Simulation summary

| crystal | space group | system | method | remark | result |
|---|---|---|---|---|---|
| TaSi2 | P6222 | dissolved Re, rich limits set by the pure elements or spontaneous vacancies, ignoring other compounds | r2SCAN | this method missed its lab check; this route is in doubt | equilibrium Ea for Ta-vacancy-assisted diffusion from the ground-state site, Ta-rich 8.99 eV; activation energy for Ta-vacancy-mediated diffusion at equilibrium under Si-rich conditions, referenced to the most stable site 7.61 eV |
| TaN | P-6m2 | Sb dissolved, chemical-potential range limited by precipitation of the pure elements or by vacancies forming spontaneously, without other compounds as competing phases | RPBE on r²SCAN geometries | the same calculation in r2SCAN missed its lab check | equilibrium Ea for Ta-vacancy-assisted diffusion from the ground-state site, Ta-rich 6.09 eV; activation energy for Ta-vacancy-mediated diffusion at equilibrium under N-rich conditions, referenced to the most stable site 4.20 eV |
| Ta2C | P-3m1 | dissolved Ca, rich limits set by the pure elements or spontaneous vacancies, ignoring other compounds | RPBE on r²SCAN geometries | the same calculation in r2SCAN missed its lab check | equilibrium Ea for Ta-vacancy-assisted diffusion from the ground-state site, Ta-rich 7.91 eV; activation energy for Ta-vacancy-mediated diffusion at equilibrium under C-rich conditions, referenced to the most stable site 6.92 eV |